Task: estimate the HSE06 on r²SCAN geometries (VASP) result for In_Ge at the (111) CTB in Ge (germanium) in Fd-3m (charge state -1, relative to its bulk site) (remark: not checked against measurements).
Answer: site energy (1.2 Å from the fault's middle, in hexagonal stacking) -0.024 eV and site energy (2.1 Å from the fault's middle, in cubic stacking) 0.001 eV